Calculated properties

Q: What does transition-state theory on RPBE//r2SCAN+rVV10 give for the reaction SiHCl3(g) → SiHCl2* + Cl* (dissociative adsorption) at the two atoms of one dimer (bare Si and bare Si) on otherwise H-covered Si(001)-2×1, with one Sn atom just under the site (2.36 nm² cell) (remark: r2SCAN+rVV10 missed its lab check on barriers)?
A: The log10 of the rate of crossing the barrier in s⁻¹ (from the gas at 1 Torr, per free site, 400 °C) is -2.8, the log10 of the rate of crossing the barrier in s⁻¹ (from the gas at 1 Torr, per free site, 600 °C) is -1.8, the log10 of the rate of crossing the barrier in s⁻¹ (from the gas at 1 Torr, per free site, 800 °C) is -1.2 and the log10 of the rate of crossing the barrier in s⁻¹ (from the gas at 1 Torr, per free site, 1000 °C) is -0.7.

Q: What does r2SCAN-D4//ωB97X-D3(BJ) give for the gas-phase dissociative ionization e⁻ + ZnMe(OPh) → Zn(OPh) + CH3⁺ + 2 e⁻ (remark: not checked against measurements)?
A: The thermochemical threshold energy at 0 K is 13.18 eV.

Q: What does ωB97M-V/SMD//B3LYP-D4 with no outer waters give for [B(OH)4]− in water (tetrahedral, spin multiplicity 1)?
A: The HOMO energy is -10.084 eV, the LUMO energy (may be a diffuse state) is 0.796 eV, the continuum solvation energy is -315.7 kJ/mol and the dipole moment (about the center of mass) is 0.01 D.

Task: estimate the B2GP-PLYP-D3(BJ)//ωB97X-D3(BJ) result for the gas-phase dissociative electron attachment e⁻ + Ga(CH2SiMe3)Cl2 → Ga(CH2SiMe3)Cl⁻ + Cl (remark: not checked against measurements).
Answer: thermochemical threshold energy at 0 K 2.35 eV

Task: estimate the ωB97X-D3(BJ) result for the reactant complex for Al(CH3)3 + Si(OH)(OSiH3)3 → Al(OSi(OSiH3)3)(CH3)2 + CH4 in the gas phase (singlet; second reactant: a molecular model of a lone silanol; surface modeled: silica).
Answer: H-C distance (bond that the reaction forms) 2.81 Å and H-C Mayer bond order (bond that the reaction forms) 0.00

Q: What does B3LYP-D4/C-PCM give for the 1st TS of Sn-O scission in SnO2 wet etching (etchant HBr, water solvent, cluster model Sn(OH)3-OSn(OH)3) (3 further explicit waters, etchant at 1 mol/L, its parts already together, a path on which the metal first binds the new group; at this point: Sn-Br forms and H transfer)?
A: The Sn-O distance (bond to the leaving group) is 2.176 Å, the magnitude of the imaginary frequency is 51 cm-1, the Sn-Br distance (forming bond) is 3.524 Å and the angle between the forming bond and the bond to the leaving group is 68 degrees.

Q: What does B2GP-PLYP-D3(BJ)//ωB97X-D3(BJ) give for the gas-phase dissociative electron attachment e⁻ + SiHMeCl → SiMeCl + H⁻ (remark: not checked against measurements)?
A: The thermochemical threshold energy at 0 K is 1.92 eV.

Task: estimate the ωB97M-V//ωB97X-D3(BJ) result for the gas-phase reaction Si(CH3)2(N(CH3)2)2 + cyclo[NHSiH2NHSiH2] → Si(CH3)2(N(CH3)2)(NHSiH2NHSiH2N(CH3)2) (second reactant: a molecular model of a silazane ring of two Si; surface modeled: silicon nitride) (remark: not checked against measurements; a structure keeps a stray imaginary mode).
Answer: reaction enthalpy at 298 K -115.7 kJ/mol, Gibbs energy of reaction at 100 °C and 1 bar -51.6 kJ/mol, Gibbs energy of reaction at 200 °C and 1 bar -33.8 kJ/mol, Gibbs energy of reaction at 300 °C and 1 bar -16.0 kJ/mol and Gibbs energy of reaction at 400 °C and 1 bar 1.7 kJ/mol

Q: What does RPBE on rev-vdW-DF2 geometries give for one Li atom on defect-free freestanding single-layer 1H-NbS2 (remark: the same calculation in r2SCAN+rVV10 missed its lab check)?
A: The binding energy (at its deepest site, against the free atom, positive if bound) is 3.43 eV and the energy relative to the free atom (at the transition state for passing through) is 0.83 eV.

Task: estimate the DD-r2SCAN result for zirconium-site silicon (Si_Zr) in baddeleyite (zirconium dioxide) (total spin moment of 0 μB in the 0 charge state and 1 μB in the -1 charge state, with a metastable structure in the -1 charge state) (remark: the host also self-traps holes; such values missed their lab check).
Answer: emission width at 0 K (hole capture at charge -1) 0.55 eV

Q: What does DD-r2SCAN give for the fluorine-vacancy pair (F_O–v_Ge) in alpha-quartz germania (global-minimum configuration found for each charge state) (remark: its two charges lie on unlike sites or axes; not checked against measurements)?
A: The transition level above valence band (0/-1) is 4.49 eV, the pressure coefficient of the transition level's height above the valence band (0/-1) is -21 meV/GPa and the pressure coefficient of the transition level's depth below the conduction band (0/-1) is 68 meV/GPa.

Task: estimate the DFT (r2SCAN) result for boron at an interstitial site (B_i) in cubic Ir (iridium) (space group Fm-3m, #225) (p(B2H6) = p(H2) = 1 bar, assuming no compound formation) (remark: this method missed its lab check on heats of solution; beyond the dilute limit, so only a formal value).
Answer: log10 of the solubility in B atoms per host atom (400 °C) -1.6 and log10 of the solubility in B atoms per host atom (800 °C) 1.0